Simulation summary

## gaseous IrMeCl⁺, triplet, cation of: chloro(methyl)iridium
ωB97X-D3(BJ) results
q_Hirshfeld(Ir): 0.68 e
Hirshfeld (stockholder) charge of the coordinated methyl group: 0.21 e
q_Hirshfeld(Cl): 0.11 e
net Hirshfeld spin population at the Ir site: 1.69
methyl Hirshfeld spin population: 0.04
net Hirshfeld spin population at the Cl site: 0.27

## gaseous SnF4⁻, doublet, anion of: tin tetrafluoride
ωB97X-D3(BJ) results
energy of zero-point vibrations: 0.175 eV
lowest normal-mode frequency (harmonic): 87 cm^-1
highest harmonic frequency: 566 cm^-1

## cubic O3Y2, H at the O position, in the growth that favours it most, with chemical potentials relative to the elements of -1.21 eV for H and -6.46 eV for O
r2SCAN with HSE06 band edges results
remark: not checked against measurements
E_form at the VBM (q = +1): -3.97 eV
E_form at the VBM (q = -1): 5.83 eV
E_form at the VBM (q = -2): 11.56 eV
E_form at the VBM (q = -3): 17.87 eV
formation energy (E_F = E_g/2): -1.14 eV

## pristine amorphous InGaZnO4, etch step CF4(g) → CF3 (on 1 O) + F (on 1 Ga and 1 Zn) (CF4 breaking its C-F bond), 1.16 nm² cell
HSE06-D3(BJ)//r2SCAN+rVV10 results
remark: not checked against measurements; one patch of a glass that a learned potential made
activation barrier relative to the adsorbed reactants: 2.46 eV
barrier height relative to the separated reactants: 2.18 eV
E_a,rev: 3.75 eV
largest energy rise from any state to a later one on the reaction profile (overall barrier): 2.46 eV